## Ag₂ZnSiS₄ in Pc, monoclinic, carriers: electrons
DFT-HSE06 results
min[E_CB2(k) − E_CB1(k)] for k near the CBM (HSE06, up to 5 eV): 1.10 eV

## PbZrO₃ in Amm2, orthorhombic
DFT-HSE06 results
min[E_CB2(k) − E_CB1(k)] for k near the CBM (HSE06, up to 5 eV): 1.50 eV

## xenotime-type ScAsO₄
DFT-HSE06 results
min[E_CB2(k) − E_CB1(k)] for k near the CBM (HSE06, up to 5 eV): 1.12 eV

## orthorhombic LaInO₃
DFT-HSE06 results
min[E_CB2(k) − E_CB1(k)] for k near the CBM (HSE06, up to 5 eV): 2.14 eV

## PrHfSbO₆ in P312, trigonal
DFT-HSE06 results
remark: without spin-orbit coupling
min[E_CB2(k) − E_CB1(k)] for k near the CBM (HSE06, up to 5 eV): 2.38 eV

## Ti₃SnO₈ in Immm, orthorhombic
DFT-HSE06 results
min[E_CB2(k) − E_CB1(k)] for k near the CBM (HSE06, up to 5 eV): 0.19 eV

## ZrTaN₃ in Pnma, orthorhombic, carriers: electrons
DFT-HSE06 results
min[E_CB2(k) − E_CB1(k)] for k near the CBM (HSE06, up to 5 eV): 0.81 eV

## α-Mg₂GeO₄
DFT-HSE06 results
min[E_CB2(k) − E_CB1(k)] for k near the CBM (HSE06, up to 5 eV): 1.52 eV

## ZnSb₂O₆ in P4₂/mnm, tetragonal
DFT-HSE06 results
min[E_CB2(k) − E_CB1(k)] for k near the CBM (HSE06, up to 5 eV): 2.47 eV

## CaTi₂O₅ in Pmmn, orthorhombic
DFT-HSE06 results
min[E_CB2(k) − E_CB1(k)] for k near the CBM (HSE06, up to 5 eV): 0.41 eV

## ZnSc₂O₄ in Fd3̄m, cubic
DFT-HSE06 results
min[E_CB2(k) − E_CB1(k)] for k near the CBM (HSE06, up to 5 eV): 0.67 eV

## CaAs₂O₆ in P3̄1m, trigonal
DFT-HSE06 results
min[E_CB2(k) − E_CB1(k)] for k near the CBM (HSE06, up to 5 eV): 1.87 eV

## pyrochlore Bi₂Sn₂O₇
DFT-HSE06 results
min[E_CB2(k) − E_CB1(k)] for k near the CBM (HSE06, up to 5 eV): 0.32 eV

## clinopyroxene CaZnGe₂O₆ in C2/c, monoclinic
DFT-HSE06 results
min[E_CB2(k) − E_CB1(k)] for k near the CBM (HSE06, up to 5 eV): 2.39 eV

## Y₃GaO₆ in Cmc2₁, orthorhombic
DFT-HSE06 results
min[E_CB2(k) − E_CB1(k)] for k near the CBM (HSE06, up to 5 eV): 0.92 eV

## TlSrVO₄ in P2₁2₁2₁, orthorhombic
DFT-HSE06 results
min[E_CB2(k) − E_CB1(k)] for k near the CBM (HSE06, up to 5 eV): 0.02 eV

## MgCdGe2P4 in I-4, carriers: electrons
DFT-HSE06 results
min[E_CB2(k) − E_CB1(k)] for k near the CBM (HSE06, up to 5 eV): 0.04 eV

## Ba₄Pt₃O₉ in P1, triclinic
DFT-HSE06 results
min[E_CB2(k) − E_CB1(k)] for k near the CBM (HSE06, up to 5 eV): 0.02 eV

## Ca₃Ga₄O₉ in P1̄, triclinic, carriers: electrons
DFT-HSE06 results
min[E_CB2(k) − E_CB1(k)] for k near the CBM (HSE06, up to 5 eV): 2.04 eV

## Bi₃AlO₆ in Cmc2₁, orthorhombic
DFT-HSE06 results
min[E_CB2(k) − E_CB1(k)] for k near the CBM (HSE06, up to 5 eV): 0.30 eV

## Ti₃GeO₈ in Immm, orthorhombic
DFT-HSE06 results
min[E_CB2(k) − E_CB1(k)] for k near the CBM (HSE06, up to 5 eV): 0.48 eV

## Mg14HgFeSi8O32 in P-1, carriers: electrons
DFT-HSE06 results
remark: without spin-orbit coupling
min[E_CB2(k) − E_CB1(k)] for k near the CBM (HSE06, up to 5 eV): 0.90 eV

## BaAs₂O₆ in C2/c, monoclinic
DFT-HSE06 results
min[E_CB2(k) − E_CB1(k)] for k near the CBM (HSE06, up to 5 eV): 1.57 eV

## Ca₃SbBO₃ in P6₃/mmc, hexagonal, carriers: electrons
DFT-HSE06 results
min[E_CB2(k) − E_CB1(k)] for k near the CBM (HSE06, up to 5 eV): 0.09 eV

## BeGeN₂ in Pna2₁, orthorhombic
DFT-HSE06 results
min[E_CB2(k) − E_CB1(k)] for k near the CBM (HSE06, up to 5 eV): 1.28 eV

## Ba₂InAlO₅ in P6₃/mmc, hexagonal
DFT-HSE06 results
min[E_CB2(k) − E_CB1(k)] for k near the CBM (HSE06, up to 5 eV): 0.19 eV

## Ba₂Bi₂O₅ in P2₁/c, monoclinic
DFT-HSE06 results
min[E_CB2(k) − E_CB1(k)] for k near the CBM (HSE06, up to 5 eV): 0.85 eV

## Ruddlesden–Popper Ba₃Sn₂O₇
DFT-HSE06 results
min[E_CB2(k) − E_CB1(k)] for k near the CBM (HSE06, up to 5 eV): 1.88 eV

## ReP₄ in P1̄, triclinic, carriers: electrons
DFT-HSE06 results
min[E_CB2(k) − E_CB1(k)] for k near the CBM (HSE06, up to 5 eV): 0.93 eV

## CdTi2O5 in Cmcm
DFT-HSE06 results
min[E_CB2(k) − E_CB1(k)] for k near the CBM (HSE06, up to 5 eV): 0.12 eV

## Zn3WN4 in Pmn21
DFT-HSE06 results
min[E_CB2(k) − E_CB1(k)] for k near the CBM (HSE06, up to 5 eV): 0.02 eV

## monoclinic InNbO₄
DFT-HSE06 results
min[E_CB2(k) − E_CB1(k)] for k near the CBM (HSE06, up to 5 eV): 0.10 eV